DFT results

compound	symmetry	system	functional	result
Hf2TiSiO8	P2/m, monoclinic	at a pressure of 9 GPa	r²SCAN	distance from Hf to its farthest first-shell neighbor 2.072 angstrom; volume change -3.320 %
Pt3PdSe8	R-3m, rhombohedral	constrained to the Pt3PdS8 lattice	rev-vdW-DF2	DOS within ~0.4 eV of EF 0.342 states/eV per atom